Computed values

half-Heusler LiMgSb was studied in PBEsol, harmonic, where its PBEsol frequency of the lowest zone-center optical mode (imaginary given as negative) equals 218 cm⁻¹, its highest zone-centre vibrational frequency in PBEsol neglecting LO–TO splitting equals 277 cm⁻¹, its lowest phonon frequency at cell-doubling q-points (PBEsol, negative if imaginary) equals 55 cm⁻¹, its PBEsol minimum phonon frequency ω_min (negative if imaginary, otherwise set to 0) equals 0 cm⁻¹, its maximum phonon frequency (PBEsol) equals 348 cm⁻¹ and its mean vibrational frequency calculated with the PBEsol functional equals 193 cm⁻¹.

Within PBEsol, harmonic, Ta2N3 [P-4m2, no. 115] is found to have a PBEsol frequency of the lowest zone-center optical mode (imaginary given as negative) of 129 cm⁻¹, a highest zone-centre vibrational frequency in PBEsol neglecting LO–TO splitting of 786 cm⁻¹, a lowest phonon frequency at cell-doubling q-points (PBEsol, negative if imaginary) of 80 cm⁻¹, a PBEsol minimum phonon frequency ω_min (negative if imaginary, otherwise set to 0) of 0 cm⁻¹, a maximum phonon frequency (PBEsol) of 809 cm⁻¹ and a mean vibrational frequency calculated with the PBEsol functional of 418 cm⁻¹.

Within PBEsol, harmonic, TlAcTe2 [R-3m, no. 166] is found to have a PBEsol frequency of the lowest zone-center optical mode (imaginary given as negative) of 42 cm⁻¹, a highest zone-centre vibrational frequency in PBEsol neglecting LO–TO splitting of 113 cm⁻¹, a lowest phonon frequency at cell-doubling q-points (PBEsol, negative if imaginary) of 28 cm⁻¹, a PBEsol minimum phonon frequency ω_min (negative if imaginary, otherwise set to 0) of 0 cm⁻¹, a maximum phonon frequency (PBEsol) of 133 cm⁻¹ and a mean vibrational frequency calculated with the PBEsol functional of 71 cm⁻¹.

HgTl3Bi [I4mm, no. 107] was studied in PBEsol, harmonic, where its PBEsol frequency of the lowest zone-center optical mode (imaginary given as negative) equals 23 cm⁻¹, its highest zone-centre vibrational frequency in PBEsol neglecting LO–TO splitting equals 75 cm⁻¹, its lowest phonon frequency at cell-doubling q-points (PBEsol, negative if imaginary) equals 12 cm⁻¹, its PBEsol minimum phonon frequency ω_min (negative if imaginary, otherwise set to 0) equals 0 cm⁻¹, its maximum phonon frequency (PBEsol) equals 81 cm⁻¹ and its mean vibrational frequency calculated with the PBEsol functional equals 47 cm⁻¹.

Within PBEsol, harmonic, LaTh4Ni4 [Immm] (element: La) is found to have a PBEsol frequency of the lowest zone-center optical mode (imaginary given as negative) of 27 cm⁻¹, a highest zone-centre vibrational frequency in PBEsol neglecting LO–TO splitting of 179 cm⁻¹ and a maximum phonon frequency (PBEsol) of 188 cm⁻¹.

Within PBEsol, harmonic, Cs3KTe2 [Cmcm] (element: Cs) is found to have a PBEsol frequency of the lowest zone-center optical mode (imaginary given as negative) of -11 cm⁻¹, a highest zone-centre vibrational frequency in PBEsol neglecting LO–TO splitting of 164 cm⁻¹, a lowest phonon frequency at cell-doubling q-points (PBEsol, negative if imaginary) of -4 cm⁻¹, a PBEsol minimum phonon frequency ω_min (negative if imaginary, otherwise set to 0) of -11 cm⁻¹ and a maximum phonon frequency (PBEsol) of 172 cm⁻¹.

Within PBEsol, harmonic, Li2CuBSb2 [P-4m2, no. 115] (element: Sb) is found to have a PBEsol frequency of the lowest zone-center optical mode (imaginary given as negative) of 91 cm⁻¹, a highest zone-centre vibrational frequency in PBEsol neglecting LO–TO splitting of 423 cm⁻¹, a lowest phonon frequency at cell-doubling q-points (PBEsol, negative if imaginary) of 52 cm⁻¹, a PBEsol minimum phonon frequency ω_min (negative if imaginary, otherwise set to 0) of 0 cm⁻¹, a maximum phonon frequency (PBEsol) of 434 cm⁻¹ and a mean vibrational frequency calculated with the PBEsol functional of 240 cm⁻¹.

KMg4As3 [P4/mmm] (element: K) was studied in PBEsol, harmonic, where its PBEsol frequency of the lowest zone-center optical mode (imaginary given as negative) equals 42 cm⁻¹, its highest zone-centre vibrational frequency in PBEsol neglecting LO–TO splitting equals 309 cm⁻¹, its lowest phonon frequency at cell-doubling q-points (PBEsol, negative if imaginary) equals 8 cm⁻¹, its PBEsol minimum phonon frequency ω_min (negative if imaginary, otherwise set to 0) equals 0 cm⁻¹, its maximum phonon frequency (PBEsol) equals 369 cm⁻¹ and its mean vibrational frequency calculated with the PBEsol functional equals 173 cm⁻¹.